DFT results

Task: estimate the r2SCAN+rVV10 result for the reaction O-La(iPrCp)2* + O3 → O-La(iPrCp)(iPrCpO3)* (oxidant's insertion; following O-H* + La(iPrCp)3 → O-La(iPrCp)2* + iPrCpH; the grafted La is bonded to two O and two OH of the surface) on α-cristobalite SiO2(101) with 4.9 Q3 silanols (single Si-OH) per nm² (1.63 nm² supercell) (remark: the reference surface relaxed to a lower form).
Answer: TS bond distance C-O, shorter of the two bonds formed in the reaction 1.71 Å, distance between C and O at the transition state, the longer of two bonds the reaction forms 2.33 Å and lower bound on the TS imaginary frequency 280 cm⁻¹